Simulation summary

BaTcCl6 (space group #82) by r2SCAN+rVV10 => energy of formation -1.81 eV per atom
Cs2LiInBi2 (space group Ibam) by PBE => energy of formation -0.44 eV per atom
Na2NiMnF6 (space group #14) by PBE => energy of formation -2.33 eV per atom
chromium antimonate (CrSbO4) (space group #113) by r2SCAN+U => energy of formation -1.99 eV per atom
Gd4Ni3Os3Ga2 (space group #12) by r2SCAN => energy of formation -0.38 eV per atom
TlLaF6 (space group Pmn21) by r2SCAN => energy of formation -3.24 eV per atom
chalcopyrite-type zinc tin diphosphide by r2SCANh => energy of formation -0.29 eV per atom [lab value: formation enthalpy = -86.6 kJ/mol]
NbNi8 (space group #139) by r2SCAN => energy of formation -0.10 eV per atom